DFT (r2SCAN) predicts that orthorhombic Zr3Ta2Al (Cmmm, no. 65) (remark: doubtful: the cell and its end members may not have kept one structure) has a mixing energy relative to Ta5Al and Zr5Al in the Cmmm structure of 101.7 meV per atom.
r²SCAN+rVV10 gives orthorhombic Zr2Ta3Al (Cmmm, no. 65) (remark: doubtful: the cell and its end members may not have kept one structure) a mixing energy relative to Ta5Al and Zr5Al in the Cmmm structure of 125.0 meV per atom.
PET-MAD-S 1.6 (machine-learned potential) gives orthorhombic Zr4TaAl (Amm2, no. 38) (remark: doubtful: the cell and its end members may not have kept one structure) a mixing energy relative to Ta5Al and Zr5Al in the Cmmm structure of 54.32 meV per atom.